Computed values

crystal  symmetry  case  method  remark  result
amorphous InGaZnO4 with a low mass density of 4.75 g cm⁻³  -  O atom (bonded to 1 In, 1 Ga and 1 Zn; 2.41 Å from the defect) at an O vacancy (charge +2; the missing O was bonded to 1 In and 2 Ga; nearest metals Ga at 1.9 Å, Ga at 2.0 Å, In at 2.4 Å, Ga at 3.3 Å and Ga at 3.5 Å)  r²SCAN  not checked against measurements; a learned potential made the glass; without the cell's charged background, about 0.2 eV higher per unit of positive charge; with the core hole its sign may differ  O 1s binding energy shift in the initial-state approximation, relative to the O mean in the pristine film 0.63 eV; initial-state contribution to the O 1s binding energy shift, referenced to the same atom with no defect present 0.94 eV
gaseous AlCl(SH)⁺  -  singlet, cation of: chloro(sulfanyl)aluminium  ωB97X-D3(BJ)  -  Al–Cl interatomic distance 2.001 Å; Al–S interatomic distance 2.096 Å; angle between the Al–Cl and Al–S bonds 179 deg
H3PO4-induced splitting of the Si–N bond in a water-solvated silicon nitride cluster (Si(NHSiH3)2(OH)-NHSiH3)  -  with 3 extra explicit water molecules and 1 M etchant, via an associative route  r2SCAN-D4/SMD//B3LYP-D4  this method missed its lab check  Gibbs energy change ΔG for forming the prereaction complex from the separated reactants at 25 °C 16.6 kJ mol⁻¹; Gibbs free energy of the first intermediate (adduct) relative to the separated reactants at 25 °C 10.9 kJ mol⁻¹; G_rel of the 2nd TS (H transfer, 25 °C, reference: reactants at infinite separation) 16.4 kJ mol⁻¹; Gibbs free energy change from the separated reactants to the second intermediate, an adduct, at 25 °C 11.9 kJ mol⁻¹; G(TS3, Si-N breaking) − ΣG(isolated reactants) at 25 °C 20.6 kJ mol⁻¹; ΔG of the product complex vs. separated reactants (25 °C) -38.9 kJ mol⁻¹
rearranged configuration of a-Ta2O5 with surface OH after HF adsorption at 6.3 molecules/nm²  -  1.27 nm² slab cell  HSE06//r2SCAN+rVV10  a rebuilt layer, which a real surface needn't reach; one patch of a glass that a learned potential made  vacuum-referenced VBM of the slab's upper half -9.10 eV; E_LUMO − E_vac for the upper half of the slab -3.91 eV
gas-phase reaction Al(iBu)3 + HF → Al(iBu)2F + isobutane  -  -  transition-state theory on PBE0-D3(BJ)  not checked against measurements; the reactants first form a complex; the barrier from the reactants' complex may be much higher  log10(k_obs/s⁻¹) under pseudo-first-order conditions, 100 Pa co-reactant, 200 °C 6.0; log10(k_obs/s⁻¹) under pseudo-first-order conditions, 100 Pa co-reactant, 300 °C 5.4; log10(k_obs/s⁻¹) under pseudo-first-order conditions, 100 Pa co-reactant, 400 °C 5.1
random zinc-blende GaAs0.5Sb0.5 alloy  -  -  r²SCAN  -  a0 5.900 Å; mean As-Ga bond length 2.486 Å; mean Ga-Sb bond length 2.629 Å
GaN (space group P6_3mc) doped with 9.2×10²⁰ cm⁻³ of Ge replacing 2.08% of the Ga atoms  -  periodic charge-neutral doping, pristine r2SCAN lattice constants, SOC not included  r²SCAN  the same calculation in HSE06 missed its lab check  optical effective mass for E ∥ c (pure host, rigid bands, equal electron count) 0.389 m0; optical effective mass perpendicular to the c axis (undoped host, rigid bands, same electron concentration) 0.437 m0
dissociative electron capture by gaseous SnFI2 to give SnI2 + F⁻  -  -  CCSD(T)//ωB97X-D3(BJ)  not checked against measurements  Eth (thermochemical, 0 K) -0.18 eV
gaseous In(C5H6ClO2)3 (C5H6ClO2 has SMILES CC(=O)C(Cl)=C(C)[O-])  -  from the crystal with space group C2/c, 2 formula units per primitive cell, hypothetical packing copied from the Fe analogue  rev-vdW-DF2  -  μ 0.37 D; mean In-O bond length 2.153 Å
Co  P63/mmc  free-standing 0.79 nm thick (0001) film, 4 atomic layers, 300 K, current along [11-20]  r2SCAN on rescaled PBEsol geometries  not checked against measurements; a lower magnetic state may have been missed  Sharvin conductance per unit width 10.7 G₀/nm; ballistic conductance normalised to cross-sectional area 1.03 ×10¹⁵ S/m²; bulk-normalized ballistic conductance per area 0.975; bulk-normalized conductivity (CRTA, same τ as bulk) 1.17; relative contribution of the majority spin channel to the total ballistic conductance 56 %
HfO2 on GaN(0001)  -  Hf atom (bonded to 6 O at 2.00 to 2.20 Å; 1.9 Å into the amorphous HfO2 from the interface at the Ga face (0001) of GaN) in a stack  HSE06 ΔSCF  atoms' shifts narrowly missed their lab check; one small model of the interface; the frozen core made Hf's shifts 21% too large in test molecules  Hf 4f core-electron binding energy shift (ΔCEBE), with the a-HfO2 interior average set to zero 0.00 eV
an extra Al atom in amorphous CaMgSi2O6  -  charge 0, mean over cells' lowest sites  HSE06 on r2SCAN geometries  not checked against measurements; a learned potential made the glass; charge or spin leaves the guest in some cells  E_sol vs. isolated Al atom -2.53 eV
gas-phase dissociation InMe(OEt) → In(OEt) + CH3  -  -  PBE0-D3(BJ)//ωB97X-D3(BJ)  not checked against measurements  bond dissociation energy at 0 K 0.67 eV
gas-phase reaction SiCpF3 → SiCpF2 + F  -  -  ωB97M(2)//PBE0-D3(BJ)  -  bond dissociation energy at 298 K (as an enthalpy) 672.7 kJ mol⁻¹
hydroxylated monoclinic HfO2(-111), with 2.3 terminal OH and 2.3 bridging OH per nm²  -  Hf atom (in C2H7HfNO; bonded to O and N, and to 3 O of the surface) of the adsorbed product of the step (O)2Hf(NMe2)2* + H2O → (O)2Hf(NMe2)(OH)* + HNMe2 (earlier: Hf(NMe2)4 binds at O-H and loses NMe2 as HNMe2, then the grafted group loses NMe2 as HNMe2 to another O-H), coverage 0.76 per nm²  r2SCAN ΔSCF on r2SCAN+rVV10 geometries  not checked against measurements; the product may have lower forms; less sure for a transition metal in a compound  Hf 4f7/2 core-level shift referenced to Hf bound to 4 N in gaseous TDMAH 0.75 eV; initial-state part of the Hf 4f7/2 shift (relative to Hf bonded to 4 N in gaseous Hf(NMe2)4) 1.35 eV; final-state (screening) part of the Hf 4f7/2 shift (relative to Hf bonded to 4 N in gaseous Hf(NMe2)4) -0.60 eV
one nickel atom on an unsupported 1T-TiS2 monolayer with two sulfur vacancies, one on each side, at the closest possible distance  -  -  RPBE on r2SCAN+rVV10 geometries  the same calculation in r2SCAN+rVV10 missed its lab check; includes a lasting relaxation of the sheet; the empty opening is metastable  adsorption energy at the most stable site, relative to the isolated atom (positive = bound) 4.19 eV; saddle-point energy for passing through, measured from the free-atom limit -2.70 eV; energy at the most stable site relative to an adatom on the pristine sheet -0.19 eV; saddle-point energy for permeation through the sheet, relative to an adatom on the pristine sheet 1.30 eV